Calculated properties

Calculations on ordered PdIn₀.₇₅Al₀.₂₅ (P4/mmm) with SevenNet-0 (machine-learned potential) yield a cell volume per atom of 17.2 Å^3/atom. With r²SCAN, we obtain for the Caᵢ⁰ defect in CaAu₆Ge₂ (P4/mmm) (36-atom cell, from the pure elements) a defect formation enthalpy ΔHf of -0.14 eV.